Simulation summary

According to PBEsol, Co4Lu3Y (Cm) has an incompressibility of 87 GPa.
At the MACE-MPA-0 (machine-learned potential) level, Ga4PAs2Sb (R3m) shows an incompressibility of 59 GPa.
According to PBEsol, ordered Zr0.5Hf0.5N (Pmmn) has an incompressibility of 276 GPa.
At the PET-OMAD-S (machine-learned potential) level, CdMg2S4Zn (R3m) shows an incompressibility of 78 GPa.